YVO4 (I41/amd), +1.5% shear strain between [001] and [100] by MACE-MPA-0+D3(BJ) (machine-learned potential) → E_strain 0.388 meV per atom, shear stress σs 0.608 GPa
Ga₄InSb₅ (R3m, #160) by r²SCAN+D3(BJ) (remark: doubtful: the gap is so narrow that the bands may be crossed or inverted) → calculated E_gap 0.0 eV
Al₂NiRu (Cmmm, #65) by MACE-MPA-0 (machine-learned potential) → GH 103.0 GPa, E_Hill 260.6 GPa, Voigt-Reuss-Hill Poisson ratio ν_VRH 0.266, polycrystalline longitudinal sound velocity 6.843 km/s, isotropic aggregate VS 3.866 km/s, elastic Debye temperature θD 546.2 K
OsLiF₆ (P312, #149) by PBEsol+U → cell volume per atom 12 Å^3/atom
Hf2SnSSe5 (P3m1) by rVV10 → K0 35 GPa
Sr2IrZnC (P4/mmm) by hybrid DFT (HSE06) → density of electronic states g(E) within roughly 0.2 eV on either side of the Fermi level 0.427 states/eV per atom
NbHfWO₆ (P312, #149), same cell size and shape as WHfTiO₆ by PET-OMat-S (machine-learned potential) → lowest zone-center optical phonon frequency (negative if imaginary) 39.47 1/cm
SnCa₂Se₂S₂ (Pbam, #55) by DFT (r2SCAN) → CBM effective mass 0.32 m₀
IrCo₂Si₃ (P4/mmm, #123) by DFT (PBEsol) → density of electronic states g(E) within roughly 0.2 eV on either side of the Fermi level 0.703 states/eV per atom, GH 56.30 GPa, E_Hill 156.9 GPa, stiffness matrix element C11 305.0 GPa, stiffness matrix element C12 204.0 GPa, stiffness matrix element C13 225.8 GPa
Sn₂PtCdO₆ (Cmmm, #65), uniaxial strain ∥ [001]: +1.5% by DFT (r2SCAN) → distance from O to its farthest first-shell neighbor 2.356 Å, mean transverse normal strain -0.361 %
Ti₃MgN (Pm3̄m, #221) by hybrid DFT (HSE06) (remark: doubtful: it includes the strain energy of another functional's geometry) → formation energy -0.7 eV atom⁻¹
BaPtSeO6 (P312) by DD-r²SCANH → calculated minimum vertical band gap 4.699 eV
CdMgRbCsP₂ (Pmm2, #25) by DFT (r2SCAN) → ε(0) 12
ZnCdMgSe₃ (Imm2, #44) by rev-vdW-DF2 → directional harmonic mean hole mass ⟨1/mh*⟩⁻¹ 0.297 m₀
rock-salt GaTe (Fm-3m), +2.25% shear strain between [001] and [110] by DFT-LDA → density of electronic states g(E) within roughly 0.2 eV on either side of the Fermi level 0.414 states/eV per atom, Fermi-surface average of vF 11.09 10⁵ m/s
Ga₃Ru₂Sr (P6/mmm, #191) by DFT (r2SCAN) → density of electronic states g(E) within roughly 0.2 eV on either side of the Fermi level 0.644 states/eV per atom, ħω_p (directional average) 3.964 eV, ωp (basal plane) 2.740 eV, ħω_p,c 5.667 eV, direction-averaged ρλ 16.71 10⁻¹⁶ Ω m², ρλ along the c-axis 9.513 10⁻¹⁶ Ω m²
AlCa₃O (Pm3̄m, #221) by DFT-LDA (remark: without LO-TO splitting) → highest-frequency Γ mode without LO–TO splitting 304 1/cm
Ga₂Li₂ScCa (P3̄m1, #164) by HISS → density of electronic states g(E) within roughly 0.2 eV on either side of the Fermi level 0.428 states/eV per atom
RhPt₂Mo₄Nb (P4̄m2, #115) by MACE-MPA-0 (machine-learned potential) → GH 60.00 GPa, E_Hill 165.7 GPa, stiffness matrix element C11 381.4 GPa, stiffness matrix element C12 160.9 GPa, stiffness matrix element C13 153.4 GPa, stiffness matrix element C33 381.9 GPa
Al₄Ti₂Hf (I4/mmm, #139) by PET-MAD-S 1.6 (machine-learned potential) → cell volume per atom 17 Å^3/atom
Pb₂GeSi₉ (P3m1, #156) by WC → density of electronic states g(E) within roughly 0.4 eV on either side of the Fermi level 0.203 states/eV per atom
IrV₂Ti₂ (I4/mmm, #139) by hybrid DFT (HSE06) → calculated E_gap 0.0 eV
AlGa₂Sb₂As (Imm2, #44) by mBEEF → cell volume per atom 27 Å^3/atom
W₃P (Pm3̄n, #223) by DFT (PBEsol) (remark: doubtful) → electron-phonon interaction constant lambda 1.986, mean free path le of conduction electrons at 300 K 1.602 nm